r2SCAN+rVV10 gives ScGe2BiS5 (space group R3m) (remark: doubtful: the result may have an error that comes from the set-up or the analysis) a d_avg (S site to first-shell neighbours) of 2.645 Å. DFT (r2SCAN) predicts that Lu2Si2S7 (space group C2/m) has a d_avg (S site to first-shell neighbours) of 2.114 Å. hybrid DFT (HSE06) gives Ba₂SrWS₆ (space group C2/m, No. 12) a d_avg (S site to first-shell neighbours) of 2.374 Å.